Calculated properties

At the MS-B86bl level, Hf2GaC (hafnium gallium carbide) in R-3m, no. 166 (uniaxially strained by +1.5% along [11-20], zero transverse strain) shows a density of states within about 0.2 eV of the Fermi level of 0.276 states/eV per atom and a mean Fermi velocity of 6.532 10⁵ m/s.
According to GGA-PBEsol, Mg2Zn2SnPbO8 in C2/m, no. 12 has a mean electron mass of 0.23 m_e.
At the PBEsol+U level, layered lithium cobalt oxide (uniaxially strained by +3.6% along [1-100]) shows an energy relative to the unstrained cell of 10.07 meV/atom and a uniaxial stress, positive in tension of 11.78 GPa.
At the r²SCAN level, LaMn2AlGaSi in P4mm, no. 99 (remark: doubtful: it relaxed to a cell whose proportions differ from the given one's by over 8%) shows an energy of formation of -0.3 eV/atom.
At the r²SCAN level, InGaNSb in R3m, no. 160 shows an energy of formation of 0.1 eV/atom.
At the optPBE-vdW level, Cu2HgSnTe4 in I-42m shows an energy of formation of -0.1 eV/atom.
According to LDA, Sr2SeTe in R3m, no. 160 has an energy relative to the P4/mmm structure of 43.56 meV/atom.
According to GGA-PBEsol, Rb2NaLiS2 (rubidium sodium lithium sulfide) in P-4m2, no. 115 has a mean electron mass of 0.29 m_e.
According to GGA-PBEsol, Mg2Cd3ZnTe6 (magnesium cadmium zinc telluride) in P-4m2, no. 115 has a calculated band gap of 1.2 eV.
According to PBEsol+SOC, HfV2C (hafnium vanadium carbide) in Cmmm, no. 65 (constrained to the HfTi2C lattice) has a density of states within about 0.2 eV of the Fermi level of 1.122 states/eV per atom, a largest spin moment on one atom of 0.110 μB and a largest orbital moment on one atom, in size of 0.005 μB.
At the GGA-PBEsol level, Tl2CdZnF6 in P4/mmm (at 8 GPa) shows a volume of 14 Å³/atom.
At the r²SCAN level, AlGaN2 (aluminum gallium nitride) in Pmc21, no. 26 shows a highest zone-centre vibration of the computed cell of 741.1 cm⁻¹ and an energy of mixing from AlN and GaN in the P63mc structure of 2.922 meV/atom.